Simulation summary

HSE06 run on Sr₄As₂ClBr (P1̄) finished: energy relative to the P2/m ordering with 46% unlike pairs = 36.23 meV/atom
HSE06 run on Na₂TlInBr₄ (sodium thallium indium bromide) (Imma) (remark: doubtful: it includes the strain energy of another functional's geometry) finished: energy relative to the P2/m ordering with 46% unlike pairs = 2.250 meV/atom